{"formula": "ordered Mg₀.₅Zn₀.₅Se", "sg": "Pmn2₁", "xc": "ensemble Monte Carlo (on r2SCAN's valleys corrected by HSE06)", "electron velocity roll-off from the peak field Ep to 2E_p [%]": 29, "maximum electron drift velocity [10⁷ cm/s]": 1.84, "field strength at which the electron drift velocity rises to 90% of its maximum [kV/cm]": 41, "longitudinal electron mobility (∥ E, Monte Carlo) [cm2/V·s]": 540, "field E_peak of maximum electron drift velocity [kV/cm]": 54, "average electron energy at 100 kV/cm [eV]": 0.830}
{"formula": "ordered Cd₀.₂Zn₀.₈Se", "sg": "I4̄m2", "xc": "ensemble Monte Carlo (on r2SCAN's valleys corrected by HSE06)", "electron velocity roll-off from the peak field Ep to 2E_p [%]": 31, "maximum electron drift velocity [10⁷ cm/s]": 1.81, "field strength at which the electron drift velocity rises to 90% of its maximum [kV/cm]": 22, "longitudinal electron mobility (∥ E, Monte Carlo) [cm2/V·s]": 910, "field E_peak of maximum electron drift velocity [kV/cm]": 28, "average electron energy at 100 kV/cm [eV]": 1.185}
{"formula": "Al₂GaP₃", "sg": "Cc", "xc": "ensemble Monte Carlo (on r2SCAN's valleys corrected by HSE06)", "electron velocity roll-off from the peak field Ep to 2E_p [%]": 13, "maximum electron drift velocity [10⁷ cm/s]": 1.31, "field strength at which the electron drift velocity rises to 90% of its maximum [kV/cm]": 68, "longitudinal electron mobility (∥ E, Monte Carlo) [cm2/V·s]": 480, "average electron energy at 100 kV/cm [eV]": 0.151, "mean electron velocity over the first 50 nm of travel (E = 100 kV/cm) [10⁷ cm/s]": 1.32}
{"formula": "Zn₂SiO₄-III", "sg": "Pnma", "xc": "ensemble Monte Carlo (on r2SCAN's valleys corrected by HSE06)", "electron velocity roll-off from the peak field Ep to 2E_p [%]": 27, "maximum electron drift velocity [10⁷ cm/s]": 2.33, "field strength at which the electron drift velocity rises to 90% of its maximum [kV/cm]": 500, "longitudinal electron mobility (∥ E, Monte Carlo) [cm2/V·s]": 110, "field E_peak of maximum electron drift velocity [kV/cm]": 650, "average electron energy at 300 kV/cm [eV]": 0.093}
{"formula": "AgCd2AlS4", "sg": "I-42m", "xc": "ensemble Monte Carlo (on r2SCAN's valleys corrected by HSE06)", "electron velocity roll-off from the peak field Ep to 2E_p [%]": 30, "maximum electron drift velocity [10⁷ cm/s]": 1.83, "mean electron velocity over the first 50 nm of travel (E = 100 kV/cm) [10⁷ cm/s]": 1.92, "electron drift velocity at 100 kV/cm [10⁷ cm/s]": 1.76}
{"formula": "Cu₂SiSe₃", "sg": "Cc", "xc": "ensemble Monte Carlo (on r2SCAN's valleys corrected by HSE06)", "remark": "with imaginary phonons left out", "electron velocity roll-off from the peak field Ep to 2E_p [%]": 26, "maximum electron drift velocity [10⁷ cm/s]": 1.50, "field strength at which the electron drift velocity rises to 90% of its maximum [kV/cm]": 7.7, "longitudinal electron mobility (∥ E, Monte Carlo) [cm2/V·s]": 2600, "field E_peak of maximum electron drift velocity [kV/cm]": 11, "average electron energy at 20 kV/cm [eV]": 0.218}
{"formula": "Cu2ZnIn2S5", "sg": "Cm", "xc": "ensemble Monte Carlo (on r2SCAN's valleys corrected by HSE06)", "electron velocity roll-off from the peak field Ep to 2E_p [%]": 26, "maximum electron drift velocity [10⁷ cm/s]": 1.80, "field strength at which the electron drift velocity rises to 90% of its maximum [kV/cm]": 21, "longitudinal electron mobility (∥ E, Monte Carlo) [cm2/V·s]": 1200, "field E_peak of maximum electron drift velocity [kV/cm]": 30, "average electron energy at 100 kV/cm [eV]": 0.748}
{"formula": "chalcopyrite ZnGeAs₂", "xc": "ensemble Monte Carlo (on r2SCAN's valleys corrected by HSE06)", "electron velocity roll-off from the peak field Ep to 2E_p [%]": 31, "maximum electron drift velocity [10⁷ cm/s]": 1.77, "field strength at which the electron drift velocity rises to 90% of its maximum [kV/cm]": 1.2, "longitudinal electron mobility (∥ E, Monte Carlo) [cm2/V·s]": 18000, "field E_peak of maximum electron drift velocity [kV/cm]": 1.8, "average electron energy at 100 kV/cm [eV]": 0.603}
{"formula": "InSbTe₃", "sg": "R3m", "xc": "ensemble Monte Carlo (on r2SCAN's valleys corrected by HSE06)", "electron velocity roll-off from the peak field Ep to 2E_p [%]": 12, "maximum electron drift velocity [10⁷ cm/s]": 0.446, "field strength at which the electron drift velocity rises to 90% of its maximum [kV/cm]": 22, "longitudinal electron mobility (∥ E, Monte Carlo) [cm2/V·s]": 270, "mean electron velocity over the first 50 nm of travel (E = 100 kV/cm) [10⁷ cm/s]": 0.57}
{"formula": "GaSiO₃", "sg": "P3̄1m", "xc": "ensemble Monte Carlo (on r2SCAN's valleys corrected by HSE06)", "electron velocity roll-off from the peak field Ep to 2E_p [%]": 25, "maximum electron drift velocity [10⁷ cm/s]": 1.75, "field strength at which the electron drift velocity rises to 90% of its maximum [kV/cm]": 240, "longitudinal electron mobility (∥ E, Monte Carlo) [cm2/V·s]": 210, "field E_peak of maximum electron drift velocity [kV/cm]": 410, "average electron energy at 100 kV/cm [eV]": 0.059}
{"formula": "ordered BeGe₀.₅Si₀.₅As₂", "sg": "I4̄", "xc": "ensemble Monte Carlo (on r2SCAN's valleys corrected by HSE06)", "electron velocity roll-off from the peak field Ep to 2E_p [%]": 12, "maximum electron drift velocity [10⁷ cm/s]": 1.00, "field strength at which the electron drift velocity rises to 90% of its maximum [kV/cm]": 17, "longitudinal electron mobility (∥ E, Monte Carlo) [cm2/V·s]": 1100, "average electron energy at 100 kV/cm [eV]": 0.377, "mean electron velocity over the first 50 nm of travel (E = 100 kV/cm) [10⁷ cm/s]": 1.49}
{"formula": "ordered Mg₀.₂₅Hg₀.₂₅Cd₀.₅Se", "sg": "I4̄2m", "xc": "ensemble Monte Carlo (on r2SCAN's valleys corrected by HSE06)", "electron velocity roll-off from the peak field Ep to 2E_p [%]": 31, "maximum electron drift velocity [10⁷ cm/s]": 1.68, "field strength at which the electron drift velocity rises to 90% of its maximum [kV/cm]": 24, "longitudinal electron mobility (∥ E, Monte Carlo) [cm2/V·s]": 660, "field E_peak of maximum electron drift velocity [kV/cm]": 31, "average electron energy at 100 kV/cm [eV]": 1.116}
{"formula": "Ag2MgGeS4", "sg": "I-4", "xc": "ensemble Monte Carlo (on r2SCAN's valleys corrected by HSE06)", "electron velocity roll-off from the peak field Ep to 2E_p [%]": 25, "maximum electron drift velocity [10⁷ cm/s]": 1.57, "field strength at which the electron drift velocity rises to 90% of its maximum [kV/cm]": 51, "longitudinal electron mobility (∥ E, Monte Carlo) [cm2/V·s]": 440, "field E_peak of maximum electron drift velocity [kV/cm]": 71, "average electron energy at 100 kV/cm [eV]": 0.339}
{"formula": "PbZrO4", "sg": "I41/a", "xc": "ensemble Monte Carlo (on r2SCAN's valleys corrected by HSE06)", "remark": "with imaginary phonons left out", "electron velocity roll-off from the peak field Ep to 2E_p [%]": 23, "maximum electron drift velocity [10⁷ cm/s]": 1.492, "field strength at which the electron drift velocity rises to 90% of its maximum [kV/cm]": 370, "longitudinal electron mobility (∥ E, Monte Carlo) [cm2/V·s]": 70, "field E_peak of maximum electron drift velocity [kV/cm]": 550, "average electron energy at 100 kV/cm [eV]": 0.050}
{"formula": "Ga4SnO8", "sg": "C2/m", "xc": "ensemble Monte Carlo (on r2SCAN's valleys corrected by HSE06)", "electron velocity roll-off from the peak field Ep to 2E_p [%]": 33, "maximum electron drift velocity [10⁷ cm/s]": 2.57, "field strength at which the electron drift velocity rises to 90% of its maximum [kV/cm]": 340, "longitudinal electron mobility (∥ E, Monte Carlo) [cm2/V·s]": 260, "field E_peak of maximum electron drift velocity [kV/cm]": 460, "average electron energy at 20 kV/cm [eV]": 0.042}
{"formula": "ordered Mg₀.₂Zn₀.₈O", "sg": "P3m1", "xc": "ensemble Monte Carlo (on r2SCAN's valleys corrected by HSE06)", "electron velocity roll-off from the peak field Ep to 2E_p [%]": 21, "maximum electron drift velocity [10⁷ cm/s]": 2.26, "field strength at which the electron drift velocity rises to 90% of its maximum [kV/cm]": 280, "longitudinal electron mobility (∥ E, Monte Carlo) [cm2/V·s]": 380, "field E_peak of maximum electron drift velocity [kV/cm]": 420, "average electron energy at 100 kV/cm [eV]": 0.060}